HSE12s predicts that Ti3GeN2 (P6_3/mmc) has a DOS near E_F (about ±0.4 eV) of 0.353 states/eV per atom. PBE0 predicts that Hg_Al in rhombohedral lanthanum aluminum oxide (1-in-14 replacement) has a net spin magnetic moment per cell of 1 μB and a highest spin magnetic moment among all atomic sites of 0.254 μB. r2SCAN meta-GGA gives Al6Pt4Ca (P-6m2) a DOS near E_F (about ±0.4 eV) of 0.338 states/eV per atom. DFT (PBEsol) predicts that B2CV6 (R-3) has an atomic volume of 11 Å3/atom. optB88-vdW predicts that Ir6ZrHf2Sc3 (Cmmm) has a DOS near E_F (about ±0.4 eV) of 0.596 states/eV per atom. r2SCAN meta-GGA predicts that Zr2MnIn2S6 (C2/m) (remark: not the ground state) has a hole effective mass (harmonic mean over directions) of 0.347 m0 and a highest spin magnetic moment among all atomic sites of 4.436 μB. HSE06 hybrid DFT predicts that a (001) film of AgRu5Y6 (≈7-Å-thick layer, film plane {110} in the underlying cubic frame, outermost Ru exchanged for Rh) has a calculated energy gap of 0.0 eV. vdW-DF3-opt2 predicts that InAlB8P6Sb4 (Pm) (remark: doubtful: it includes the strain energy of another functional's geometry) has a formation energy from the elements of 0.1 eV per atom. BEEF-vdW predicts that PbLa2I2 (R-3m) has a calculated widest DOS gap near the Fermi level E_F of 0.358 eV and a calculated HOMO-LUMO gap of 0.358 eV. r2SCAN+D3(BJ) gives a sheet of ScSb3Se4Te2 (Pm) (layer count 1) (remark: doubtful) a valence band maximum below the vacuum level of 4.8 eV. rev-vdW-DF2 gives TlAsS2 (P-1) a calculated minimum direct energy gap of 1.251 eV. Experiment gives TlAsS2 (lorandite, P21/c) a band gap of 1.8 eV. r2SCAN meta-GGA predicts that C_N (site 2 of 4) in Al3GaIn2N6 (R3) (1-in-24 replacement) has a unit cell dimension a of 5.646 angstrom, a c of 16.02 angstrom, an average of the 4 shortest interatomic distances from the doping site of 2.041 angstrom and a volumetric strain based on volume per atom of 0.500 %. r2SCAN+rVV10 gives Cu_Fe (site 2 of 6) in PtCoFe9Mn (P4mm) (1-in-18 replacement) a DOS near E_F (about ±0.4 eV) of 0.593 states/eV per atom, an electron spin polarization in an energy window around E_F of -53.04 %, a net spin magnetic moment per cell of 58.73 μB and a highest spin magnetic moment among all atomic sites of 3.349 μB. r2SCAN meta-GGA gives the (11-20) face of Ti3ZrC2S2 (P3m1) (slab thickness = 4.8 Å) a WF of 3.7 eV. HSE06 hybrid DFT gives Cu2Co8Ni (C2/m) (remark: doubtful: the cell isn't fully relaxed) a calculated energy gap of 0.0 eV. optPBE-vdW predicts that neutral V_Pd in Ni5Pd2Fe (I4/mmm) (32-site supercell) has a DOS near E_F (about ±0.4 eV) of 1.114 states/eV per atom, an electron spin polarization in an energy window around E_F of -49.70 %, a net spin magnetic moment per cell of 25.88 μB and a highest spin magnetic moment among all atomic sites of 2.855 μB. PBEsol+SOC predicts that the (100) surface of TaCo4Ga3 (I4/mmm) (4.1 Å film) has a total magnetic moment per atom of 0.0 μB/atom. HSE06 hybrid DFT predicts that the (001) face of Pt2Co (I4_1/amd) (slab thickness = 5.7 Å) (remark: doubtful: it includes the strain energy of another functional's geometry) has a specific surface energy of 2.2 J/m^2. DFT (PBEsol) gives the (110) surface of TiNb (Pm-3m) (4.6 Å film) a calculated energy gap of 0.0 eV. HISS gives TlAuTi (F-43m) an atomic volume of 21 Å3/atom. AM05 predicts that neutral V_Al (next to 4 Al, 4 Pt and 4 Ti) in Al3PtTi2 (Cmmm) (36-site supercell) has a DOS near E_F (about ±0.4 eV) of 0.680 states/eV per atom. DFT-LDA gives the (11-20) face of AlIn3As2Sb2 (P3m1) (slab thickness = 4.4 Å) a valence band maximum below the vacuum level of 5.4 eV. DFT (PBEsol) predicts that C substituting for P in Ni2PO5 (Fddd) (1 in 4) has a unit cell dimension a of 7.321 angstrom, a unit cell dimension b of 7.434 angstrom, a c of 11.57 angstrom, an average of the 4 shortest interatomic distances from the doping site of 1.399 angstrom and a volumetric strain based on volume per atom of -3.574 %. DFT (PBEsol) predicts that Na2FrSbS4 (I-42m) has an elastic-constant Debye temperature T_D of 167.4 K.